| Formula | Space group | System | Theory | Remark | Mean electron mass [electron masses] |
|---|---|---|---|---|---|
| MgSeO₄ | I4̄ | - | DFT-LDA | - | 0.65 |
| MgCaSbI | R3̄m | 2D form, 1 layer | rVV10 | - | 0.27 |
| ScOBr | Pmmn | sheet, 3 layers | r2SCAN+D3(BJ)-ATM | - | 1.10 |
| CdN6 | C2 | - | DFT (PBEsol) | - | 0.81 |
| Pb4Cd3Te2SSe4 | Cm | - | r2SCAN meta-GGA | - | 0.28 |
| Al₄GaP₂Sb₂As | C2 | - | r2SCAN meta-GGA | - | 0.25 |
| Si₂SeS | P1 | - | rev-vdW-DF2 | - | 0.39 |
| K₂CsBr₃ | P3̄m1 | - | r2SCAN+rVV10 | - | 0.39 |
| Sn₂ZrS₄Se₂ | C2/m | - | HISS | - | 0.72 |
| Al3GaP2As2 | P-1 | - | r2SCAN+D4 | - | 0.26 |
| Y4S3O4 | Amm2 | - | r2SCAN meta-GGA | - | 0.37 |
| InGa5Al4P6Sb4 | C2 | - | DFT (PBEsol) | doubtful | 0.11 |
| NaCs₇Te₈ | Cm | - | SG4 | - | 0.76 |
| spinel Sc₂MgSe₄ | Fd3̄m | - | DFT (PBEsol) | - | 0.43 |
| HfBi₂SrS₅O | P1 | - | r2SCAN meta-GGA | - | 1.30 |
| Lu₄Sr₃O₉ | R3 | - | DFT (PBEsol) | - | 0.39 |
| Al₆GaInSb₈ | Cm | - | DFT-LDA | - | 0.08 |
| Pb₂SiGeO₆ | Fm3̄m | - | MS2 | - | 0.23 |
| ZnHgMg₂Te₄ | P3m1 | - | DFT (PBEsol) | - | 0.07 |
| NbMnZn₂O₆ | P1 | - | r2SCAN+rVV10 | - | 1.04 |
| NbSc₂LiN₄ | Fmm2 | - | r2SCAN+D3(BJ) | - | 0.53 |
| K₄RbCsBr₆ | C2/m | - | r2SCAN meta-GGA | - | 0.39 |
| 3R-InSe | - | 2D form, 3 layers | SCAN+rVV10 | - | 0.16 |
| PbBeMgGeP₄ | I4̄ | - | DFT (PBEsol) | - | 0.32 |